Calculated properties

Q: What does DFT-r2SCAN give for Ta2CrFe [P4_2/mmc, #131]?
A: The mean density of states in a window of roughly ±0.4 eV centred on EF is 0.689 states/eV per atom, the near-EF spin polarization is 6.36 %, the maximum local spin moment is 1.429 μB and the energy relative to the ordered Fm-3m structure is -2.460 meV/atom.

Q: What does DFT-PBEsol give for Sc3Sb2Te [P-3m1, #164] (lattice parameters set to Y3Sb2Te values)?
A: The bulk modulus is 34 GPa.

Task: estimate the DFT-r2SCAN result for Cs2CdPbO4 [P-1].
Answer: formation energy -1.27 eV atom⁻¹

Task: estimate the DFT-HSE06 result for Ag3Cd [Pm-3m, #221].
Answer: V/N 18.4 Å^3/atom